[r²SCAN] α-PbO2-type GeO2: formation energy per atom = -1.78 eV per atom; vs lab value: GeO2 (phase not stated): formation enthalpy = -128.6 kcal/mol (298 K)
[r²SCAN, from the Fermi surface] Ir2Ga3 [Pbcn]: average Drude plasma frequency = 2.53 eV
[r²SCAN+rVV10] calcium tin telluride CaSn4Te5 [I4/mmm], (110) facet: VBM depth below vacuum = 4.38 eV
[HSE] potassium sodium indium oxide KNaIn2O4 [R-3m]: calculated smallest direct gap = 3.69 eV
[r²SCANh] Rb2CdSiTe2Se2 [Fmm2]: high-frequency relative permittivity = 4.94, wavenumber of the lowest optical phonon at the Γ point = 40 cm⁻¹, highest phonon frequency at Γ with the non-analytical term correction = 409 cm⁻¹
[r²SCAN] KNaPbCd3O6 [P3112], (11-24) surface: VBM depth below vacuum = 4.82 eV
[GGA-PBEsol] WPtP [Pnma], (001) surface: electron work function = 5.09 eV
[HSE] Bi2(SeO3)2(SeO4) [C2/c]: net spin moment = 0.00 μ_B/atom
[r²SCAN] Cs5SiBiAs2 [Pnma]: LTC in the direction of easiest heat flow at 300 K from the phonon Boltzmann equation at the r2SCAN level = 0.28 W m⁻¹ K⁻¹
[HSE] potassium sodium copper sulfide KNaCu6S4 [R-3m]: calculated VBM–CBM gap = 2.01 eV
[r²SCAN+U] NiMnIn2O6 [P21/c], (010) surface: specific surface energy = 1.55 J m⁻²
[r²SCAN+U with independent particles and r²SCAN+U's gap, at long wavelengths] samarium copper oxide SmCuO3 [Pnma]: long-wavelength birefringence in the independent-particle approximation = 0.575, static refractive index in the independent-particle approximation = 3.10
[r²SCAN] barium calcium niobium oxide BaCaNb2O6 [R32]: degree of current spin polarization (negative when minority-spin dominated) = 0.00 %, smallest principal value of the plasma frequency tensor = 4.50 eV, largest principal plasma frequency = 4.63 eV, ρλ = 15.0 10⁻¹⁶ Ω m², resistivity–mean free path product along the most favorable axis = 14.4 10⁻¹⁶ Ω m², resistivity times electron mean free path along the axis where the product is largest = 15.3 10⁻¹⁶ Ω m²
[Boltzmann equation in r²SCAN] HgCd3Sb3As2P3 [P2_1]: orientation-averaged phonon thermal conductivity at 300 K from r²SCAN Boltzmann transport calculations = 2.46 W m⁻¹ K⁻¹, r2SCAN BTE phonon thermal conductivity κph in the direction of poorest heat conduction at 300 K = 2.11 W m⁻¹ K⁻¹, ratio of largest to smallest principal lattice thermal conductivity at 300 K from the phonon Boltzmann equation at the r²SCAN level = 1.27, mean relative spectral width of the phonon modes at 300 K from Boltzmann transport theory at the r²SCAN level = 1.53 %, proportion of κL due to wave-like phonon tunnelling at 300 K (Boltzmann equation, r2SCAN) = 3.19 %
[r²SCAN] kesterite-type Cu2ZnSiS4(101): specific surface energy = 0.53 J m⁻²
[GGA-PBEsol] Y4CON2 [R-3m]: elastic shear modulus = 89 GPa, Young's modulus = 221 GPa
[r²SCAN+rVV10] Ge6W8Mo3As6Te5Se2S15 [P3]: formation energy per atom = -0.54 eV per atom
[r²SCAN] nickel aluminum silicide NiAlSi [F-43m], spin-orbit: if heavy: logarithmic average phonon frequency ω_log = 27.3 meV, London magnetic penetration depth of the defect-free crystal (r2SCAN plus any SOC correction) = 31 nm, intrinsic coherence length ξ0 (r²SCAN, SOC-corrected where applicable) = 4089 nm, electron–phonon coupling constant times mean square phonon energy (r2SCAN, including any spin–orbit correction) = 385 meV²
[a learned potential, quasi-harmonic to first order, on a structure that the potential relaxed and DFT didn't] cesium lead zinc fluoride Cs2PbZnF6 [Fm-3m]: direction-averaged linear CTE at 300 K (MLIP) = 17.1 ppm/°C, mean linear thermal expansion coefficient from 300 to 1000 K predicted by a machine-learning potential = 18.1 ppm/°C, Grüneisen parameter γ at 300 K (MLIP) = 1.48, thermal pressure coefficient at 300 K from a machine-learning potential = 3.20 MPa/K, axial thermal expansivity along a at T = 300 K using a machine-learned force field = 17.1 ppm/°C, linear thermal expansivity parallel to b at T = 300 K (machine-learned force field) = 17.1 ppm/°C
[r²SCAN+rVV10, for the best-conducting or the mean polarisation] ThOBr [P4/nmm] (remark: above a zero of ε1 at 1.49 eV that is too damped to count): lowest plasmon energy for the most conductive or the average polarisation = 13.99 eV
[r²SCAN] lanthanum manganese boride LaMnB4 [Cmmm]: elastic shear modulus = 116 GPa, Young's modulus = 277 GPa
[r²SCAN] nickel palladium phosphide Ni2PdP [Cmcm]: elastic shear modulus = 68 GPa, Young's modulus = 183 GPa
[r²SCAN+rVV10] magnesium mercury zinc selenide Mg2HgZn2Se5 [I-4m2]: density = 5.13 g cm⁻³, E_compound − E_competing phases = 27 meV/atom, cohesive energy Ec = 3.06 eV per atom
[r²SCAN+rVV10] lithium gallium tin antimonide LiGa2SnSb [R3m]: volume per atom = 24.1 Å^3/atom